Calculated properties

crystal & system & functional & remark & result \\
\hline
Si-F hydrolysis of Si(SiH₃)₃-F by H2O (halogen-etched Si cluster model, aqueous) & no further explicit waters, etchant at 1 mol/L, direct path with no adduct & ωB97M-V/SMD//B3LYP-D4 & this method missed its lab check & ΔE‡_elec(gas) contribution to ΔG‡ (25 °C) 118.2 kJ mol⁻¹; contribution of implicit solvation to the free energy of activation at 25 °C -26.5 kJ mol⁻¹; zero-point energy contribution to the Gibbs free energy of activation at 25 °C 8.5 kJ mol⁻¹; thermal enthalpy term ΔH‡_therm of the Gibbs energy of activation at 25 °C -3.7 kJ mol⁻¹; −TΔS contribution to ΔG‡ at 25 °C 30.3 kJ mol⁻¹ \\
gaseous InMe2(dmae) & name: (2-dimethylaminoethoxo)dimethylindium & binary-encounter-Bethe (BEB) theory on G0W0 levels//ωB97X-D3(BJ) & this method missed its lab check & total electron ionization (EI) cross-section maximum 26.9 Å² \\
aluminum and phosphorus co-doped tetragonal-phase Hf₀.₅Zr₀.₅O₂ (P42/nmc), at 3.12% and 3.12% of cation sites, respectively & stress-free, one quasi-random Hf15Zr15AlPO64 cell & DFT-PBEsol & not checked against measurements; the tetragonal cell is distorted, and is tetragonal only on average & theoretical electronic band gap (counting any defect levels) 4.10 eV \\
hydroxylated (101) face of α-cristobalite SiO₂ with 4.9 OH nm⁻² present as single silanols & band of the skeletal bend at CH bonded to two C and Ru (mixed with the bend of CH bonded to two C and Ru; skeletal bend at Ru bonded to five C and two O; the higher in wavenumber of 2 such; one mode per cell) at the reacting site before the step O-Ru(EtCp)* + N2H4 → O-Ru(NHNH2)* + EtCpH (earlier: Ru(EtCp)(dmpd) binds at O-H and loses dmpd as Hdmpd; dmpd = 2,4-dimethylpentadienyl), 1.6 nm² cell & rev-vdW-DF2 & not checked against measurements & infrared intensity I_⊥ (per cell, field perpendicular to the surface plane) 0.2 km/mol \\